First-principles data

| Formula | Symmetry | System | Method | Remark | Result |
|---|---|---|---|---|---|
| Ag1 Al3 As2 Se2 | P-4m2 | arsenic-on-aluminum antisite defect, Wyckoff 1d, x = 0, y = 0, z = 0.5 | r²SCAN with HSE06 band edges | further charges may be stable | unpaired electrons (charge +1) 1; unpaired electrons (charge 0) 0.00 |
| Ba2ZnN2 | I4/mmm | N on Zn's site | HSE06 | - | transition level above valence band (+3/+1) 0.78 eV; transition level below conduction band (+3/+1) 0.49 eV |
| InP1−xSbx (x = 0.622) | F-43m | configurationally random alloy | r²SCAN+rVV10 | - | formation energy -0.23 eV/atom |
| Al1 As3 In2 | I-4m2 | tin-for-indium substitution | r²SCAN+rVV10 with HSE06 band edges | - | transition level above valence band (+1/0) 1.11 eV; transition level below conduction band (+1/0) 0.01 eV |
| fergusonite YNbO4 | C2/c | vacancy on the niobium sublattice | r²SCAN with HSE06 band edges | - | unpaired electrons (charge -5) 0.00 |
| Co1 Ge1 Mn1 | P3m1 | Ga as a dilute alloying solute | r2SCAN | it replaces Ge | heat of solution at saturation 0.07 eV; change of volume 0.4 Å³ per solute atom |
| (0 0 1)-oriented Ba3 Li1 O9 Ru2 surface | Cmcm | outermost layer BaO3, subsurface Ru | r2SCAN | - | work function 4.44 eV |
| In1 Si1 Te3 | C2/m | fluorine-for-tellurium substitution, crystallographic position 8j, x/a = 0.24, y/b = 0.17, z/c = 0.74 | HSE06 | - | transition level above valence band (+1/0) 1.07 eV; transition level below conduction band (+1/0) 0.03 eV |
| (0001)-oriented C1 O1 Zr6 surface | P-31c | outermost layer a half-occupied layer of O, subsurface 3 Zr | r2SCAN | - | surface energy 1.76 J/m2 |
| ZrxCr1−xO2 (x = 0.625) | P21/c | configurationally random alloy | r2SCAN | - | formation energy -3.02 eV/atom |
| (0 0 1)-oriented Rh1 Si1 Zr1 surface | Pnma | outermost layer Rh, subsurface Si | r2SCAN | - | work function 4.30 eV |
| AgBiSCl2 | Cmcm | S on Cl's site | HSE06 | further charges may be stable | transition level above valence band (+1/-1) 0.36 eV; transition level below conduction band (+1/-1) 1.60 eV |